First-principles data

YIr2Si2 (I4/mmm), neutral N interstitial, 25-atom cell by r²SCAN+rVV10 => near-Fermi-level density of states (DOS, window half-width ≈ 0.4 eV) 0.248 states/eV per atom
ordered Mg0.75Zn0.25Te (Cmmm) by r2SCAN => cell volume per atom 26.0 A^3/atom
YScTa2O8 (P2) by PBEsol (remark: doubtful) => average electron effective mass 1.71 mₑ
NiFe (Cccm) by PBE => unit-cell edge length a 5.025 Å, b lattice parameter 7.233 Å, length of lattice vector c 4.996 Å, density 8.379 g/cm³, mean nearest-neighbour distance 2.498 Å, closest atom–atom distance 2.498 Å [measured: NiFe (tetrataenite, P4/mmm): density 8.28 g/cm³]
HfWCo2Si2 (Pmc21) by PBE => ΔHf -0.63 eV per atom
ordered HfSn0.5Si0.5O4 (I-4m2), Sn_Hf⁰ (8-fold site), supercell size: 24 atoms by PBE0@PBE => computed width of the largest electronic gap close to EF 4.831 eV, computed electronic gap between occupied and empty levels 4.831 eV
Ga3As2Sb (P3m1), (11-20) surface, 4.1 Å film by optB88-vdW => computed energy gap 1.24 eV
NbSi2, (0001) film, about 13 Å thick, with Ta for the outermost Nb by SCAN => near-Fermi-level density of states (DOS, window half-width ≈ 0.2 eV) 0.633 states/eV per atom
CrMoCN(11-20) surface (P3m1), film 7.0 angstroms in thickness by r2SCAN (remark: doubtful) => WF 4.15 eV
AlInGa4As6 (Cm) by PBEsol+D3(BJ) => computed energy gap 0.52 eV
MgZnGeS4 (Imma) by MACE-MPA-0 (machine-learned potential) => ΔHf -0.60 eV per atom
tungsten mononitride (P63mc) by PBEsol => unit-cell edge length a 2.887 Å, length of lattice vector c 6.401 Å, density 14.22 g/cm³, mean nearest-neighbour distance 1.987 Å, closest atom–atom distance 1.987 Å [measured: WN (phase not stated): density 15940 kg/m³]